Simulation summary

A 2D form of BiSbTe3 was studied in HSE06, where its theoretical lowest direct bandgap equals 1.420 eV. Li2BaSrCl6 (P4/mmm, #123) was studied in PBEsol, where its theoretical lowest direct bandgap equals 4.288 eV. Within mBJ, Li2TaNbO6 (Fm-3m, #225) (at 10 GPa) is found to have a theoretical lowest direct bandgap of 3.189 eV. Within GW (G0W0@PBE), InAlN2 (P3m1, #156) ((0001) biaxial strain, ε∥ = +2%, ε⊥ = 0) is found to have a theoretical lowest direct bandgap of 1.610 eV. In experiments on Al0.5In0.5N (alloy, wurtzite, P63mc), the optical gap is 2.56 eV (film, sputtered on sapphire, degenerate n-type 10^20-10^21 cm-3, Burstein-Moss shifted). Within PBEsol, SrIn2Se4 (Cccm, #66) is found to have a theoretical lowest direct bandgap of 1.751 eV. NaLiTa2O6 (R3, #146) was studied in HSE06@PBE, where its theoretical lowest direct bandgap equals 5.199 eV. Within HSE06, TaNb2VO10 (Pm, #6) ([010] axis strained uniaxially by -1.2%) is found to have a theoretical lowest direct bandgap of 3.166 eV. O1-NiO2 (P-3m1, #164) ((0001) biaxial strain, ε∥ = +1%, ε⊥ = 0) was studied in LDA, where its theoretical lowest direct bandgap equals 0.912 eV.